compound & space group & functional & remark & net magnetic moment [μB/atom] \\
\hline
AlCrVTe4 & Pmc21, #26 & r²SCAN & the magnetic order is undecided & 0.43 \\
(C4H8O2)(Cl2) & C2/m, #12 & revPBE+D3 & - & 0.00 \\
CsFeNiSb2 & Pmma, #51 & r²SCAN & - & 0.00 \\
Zr2Ti4Ag3 & I4/mmm, #139 & r²SCAN & - & 0.00 \\
NiCuZnGa & F-43m & r²SCAN & - & 0.00 \\
Cs2ZnCl2F2 & I4/mmm & r²SCAN+rVV10 & - & 0.00 \\
Y3Mn5Ni10 & P6mm, #183 & r²SCAN+rVV10 & - & 0.36 \\
MnAu2F8 & P21/c, #14 & r²SCAN+U & - & 0.00 \\